Simulation summary

We ran HSE06 on TiSnSi₂O₈ (P3) (ordered P3 structure with 88% unlike-atom pairs) (remark: doubtful: it includes the strain energy of another functional's geometry) and found that its energy measured from that of the P3 ordering with an unlike-pair fraction of 25% is -21.83 meV/atom.